Crystal	Case	Method	Remark	Most stable defect charge state with the Fermi energy at the top of the silicon valence band [e]	q at E<sub>F</sub> = E<sub>CBM</sub> of Si [e]
Si vacancy-3H complex in the near-interface region of SiO<sub>2</sub> on Si(001) (model no. 2)	2.7 Å deep in Si, measured from interface 1	TASK	one site in one model; shallow levels aren't counted; includes a wider rearrangement of the stack	1	0.00
an O vacancy with added H near the interface of HfO2/SiO2 on Si(001)	0.1 Å into the amorphous SiO2 from interface 1, the upper (001) face of Si against SiO2	TASK	one site in one model; shallow levels aren't counted	1	-1